Computed values

orthorhombic dimagnesium titanate (No. 74) / optPBE-vdW / calculated electronic band gap 3.55 eV
rhombohedral Lu2PbI2 (No. 166), -1.5% isotropic strain within the (0001) plane / r2SCAN+D3(BJ) (remark: doubtful: the gap is so narrow that the bands may be crossed or inverted) / calculated electronic band gap 0.13 eV
rhombohedral Ge3C (No. 166), in the Si3C lattice / HSEsol / calculated electronic band gap 0.00 eV
trigonal BaLa2O3 (No. 164) / HSEsol+SOC / calculated electronic band gap 0.00 eV
HgBeZn2S2Se2 (P2), +3% shear strain between [001] and [010] / evGW@r2SCAN / calculated electronic band gap 2.42 eV
rhombohedral SbGa3P3As (No. 160) / r2SCAN / calculated electronic band gap 0.00 eV
trigonal In5AlP4As2 (No. 156) / HSE12s / calculated electronic band gap 1.11 eV
MgCd2Sn2Te5 (I-4m2) / PBEsol / calculated electronic band gap 0.15 eV
hexagonal Ti2Se (No. 194), in the Hf2Se lattice / HISS / calculated electronic band gap 0.00 eV
orthorhombic Y2Cu2Ga (No. 65) / HSE06 / calculated electronic band gap 0.00 eV
monoclinic PbGe2F6 (No. 12) / LAK / calculated electronic band gap 3.58 eV
tetragonal CuGa2AsSe2 (No. 119) / HSE06 / calculated electronic band gap 0.90 eV
double perovskite Ba2InSbO6 / OFR2 / calculated electronic band gap 1.01 eV
hexagonal barium difluoride (No. 189) / DD-RSH-CAM+SOC / calculated electronic band gap 11.79 eV; vs experiment: BaF2 (cubic fluorite, Fm-3m): band gap = 11.0 eV
rhombohedral calcium titanium trioxide (No. 161) / HSE06 / calculated electronic band gap 4.40 eV; vs experiment: CaTiO3 (Pnma): band gap = 3.6 eV (approximate)
rhombohedral RbLi2As (No. 166) / M06 / calculated electronic band gap 1.94 eV
monoclinic Cs5H3F2 (No. 12), +1.2% isotropic strain within the (001) plane / HSE06 / calculated electronic band gap 3.90 eV
orthorhombic V3Cu (No. 65) / HSE06 / calculated electronic band gap 0.00 eV
orthorhombic K3HF2 (No. 71) / HSE06 / calculated electronic band gap 5.39 eV
monoclinic WMoSiGe3 (No. 8) / LAK / calculated electronic band gap 0.00 eV
rhombohedral YGaF6 (No. 148), in the InGaF6 lattice / HSE06 / calculated electronic band gap 9.42 eV
hexagonal AuLaO2 (No. 194) / HSE06 / calculated electronic band gap 1.28 eV
rutile germanium oxide, sheared by +4.5% between the [001] and [110] axes / r2SCAN (remark: doubtful: two programs disagree under PBEsol) / calculated electronic band gap 2.50 eV; vs experiment: unstrained GeO2 (rutile, P42/mnm): band gap = 4.68 eV
monoclinic Ag2InGaSe2Te2 (No. 5), ε_biax = +3% in the (001) plane, all other strains zero / HSE06 / calculated electronic band gap 0.98 eV